Simulation summary

CdSn3Te4(110) slab (P4/mmm), 12.4 Å thick film
functional: r²SCAN
remark: doubtful: the k-mesh, or the interpolation on it, may be too coarse
electronic density of states near the Fermi level (within about 0.2 eV): 0.114 states/eV per atom

La2Ni2Ag (P4/mbm), (101) surface, 8.5 Å film
functional: GGA-PBEsol
remark: doubtful
electronic density of states near the Fermi level (within about 0.2 eV): 0.871 states/eV per atom

Hf5Fe4Al(101) slab (P4/mmm), 12.2 Å thick film
functional: HSE
electronic density of states near the Fermi level (within about 0.2 eV): 0.347 states/eV per atom
maximum spin magnetic moment on a single atom: 2.805 μB

LaPtAlSi2 (I4mm), (100) surface, 10.9 Å film
functional: r2SCAN+SOC
electronic density of states near the Fermi level (within about 0.2 eV): 0.345 states/eV per atom

Sr2Ni4GeSi(10-10) slab (P-3m1), 10.5 Å thick film
functional: HSE
remark: doubtful
electronic density of states near the Fermi level (within about 0.2 eV): 0.392 states/eV per atom

YCu4Al2 (I4/mmm)
functional: r²SCAN
electronic density of states near the Fermi level (within about 0.2 eV): 0.364 states/eV per atom

NbNiAs (Pnma), (001) surface, 10.8 Å film
functional: r2SCAN+rVV10
electronic density of states near the Fermi level (within about 0.2 eV): 0.531 states/eV per atom

BaAu2(100) slab (I41/amd), 8.9 Å thick film
functional: r²SCAN
electronic density of states near the Fermi level (within about 0.2 eV): 0.428 states/eV per atom

AgCu2 (I4/mmm)
functional: r2SCAN+SOC
electronic density of states near the Fermi level (within about 0.2 eV): 0.277 states/eV per atom
average electron speed at the Fermi level: 10.80 10⁵ m/s

Ti2NbGe2(100) slab (P4/mbm), 6.8 Å thick film
functional: BEEF-vdW
electronic density of states near the Fermi level (within about 0.2 eV): 1.132 states/eV per atom

Sn4SbAs2 (I-42m), (101) surface, 5.2 Å film
functional: r²SCAN
electronic density of states near the Fermi level (within about 0.2 eV): 0.502 states/eV per atom

Ba2Sr3Pd (Immm)
functional: HSE12
electronic density of states near the Fermi level (within about 0.2 eV): 0.695 states/eV per atom

HfTiNi2Si2(100) slab (Pmn21), 7.4 Å thick film
functional: r²SCAN
electronic density of states near the Fermi level (within about 0.2 eV): 0.814 states/eV per atom

V5Mo7(100) slab (C2/m), 6.5 Å thick film
functional: HSE12s
electronic density of states near the Fermi level (within about 0.2 eV): 0.918 states/eV per atom

ScNiSn(110) slab (F-43m), 6.5 Å thick film
functional: mBEEF
electronic density of states near the Fermi level (within about 0.2 eV): 0.932 states/eV per atom

BaSr, (001) film, about 10 Å thick, with Ca for the outermost Sr
functional: GGA-PBEsol
electronic density of states near the Fermi level (within about 0.2 eV): 1.371 states/eV per atom

Ta2Ru5As(100) slab (Pbam), 10.8 Å thick film
functional: r²SCAN
electronic density of states near the Fermi level (within about 0.2 eV): 0.612 states/eV per atom

Fe7Ni3, (100) thin film, film thickness ~13 Å, {110}-oriented with respect to the parent cubic axes, Mn in place of the outermost Fe
functional: GGA-PBEsol
electronic density of states near the Fermi level (within about 0.2 eV): 1.136 states/eV per atom
DOS spin polarization near EF: -24.48 %
maximum spin magnetic moment on a single atom: 3.743 μB

La2AuZnSi2(11-20) slab (P-6m2), 8.5 Å thick film
functional: r2SCAN+SOC
electronic density of states near the Fermi level (within about 0.2 eV): 0.657 states/eV per atom

SrAuCuGe2 (I-4m2), (100) surface, 8.7 Å film
functional: r²SCAN
remark: doubtful
electronic density of states near the Fermi level (within about 0.2 eV): 0.382 states/eV per atom

FeB-type HfSi(001) slab, 10.4 Å thick film
functional: r2SCAN+rVV10
electronic density of states near the Fermi level (within about 0.2 eV): 0.574 states/eV per atom

V4W5 (I4/mmm)
functional: vdW-DF
electronic density of states near the Fermi level (within about 0.2 eV): 0.713 states/eV per atom

marcasite-type NiSe2 (Pnnm)
functional: vdW-DF-cx
electronic density of states near the Fermi level (within about 0.2 eV): 0.605 states/eV per atom

Ta3VW4(110) slab (P4/mmm), 11.2 Å thick film
functional: HSE
remark: doubtful
electronic density of states near the Fermi level (within about 0.2 eV): 0.692 states/eV per atom

VNiGe(001) slab (Pnma), 3.5 Å thick film
functional: r²SCAN
electronic density of states near the Fermi level (within about 0.2 eV): 0.883 states/eV per atom

In3Ga2Te5(100) slab (C2/m), 10.9 Å thick film
functional: GGA-PBEsol
remark: doubtful
electronic density of states near the Fermi level (within about 0.2 eV): 0.235 states/eV per atom

MnCoSe2 (P-4m2), nanosheet, thickness of 3 layers
functional: MVS
electronic density of states near the Fermi level (within about 0.2 eV): 0.735 states/eV per atom
DOS spin polarization near EF: -15.51 %
maximum spin magnetic moment on a single atom: 3.864 μB

ZrTe3 (P21/m)
functional: HSE06+D3(BJ)
electronic density of states near the Fermi level (within about 0.2 eV): 0.192 states/eV per atom

Sc4PtNi2Au(10-10) slab (R-3m), 3.9 Å thick film
functional: HSE
electronic density of states near the Fermi level (within about 0.2 eV): 0.578 states/eV per atom

VMo, (001) thin film, film thickness ~12 Å, {100}-oriented with respect to the parent cubic axes, W in place of the outermost Mo
functional: SOGGA
electronic density of states near the Fermi level (within about 0.2 eV): 1.254 states/eV per atom

BaRuP(101) slab (P4/nmm), 11.2 Å thick film
functional: r²SCAN
electronic density of states near the Fermi level (within about 0.2 eV): 0.707 states/eV per atom

LaAgZn2 (Fm-3m)
functional: TM
electronic density of states near the Fermi level (within about 0.2 eV): 0.419 states/eV per atom
average electron speed at the Fermi level: 4.630 10⁵ m/s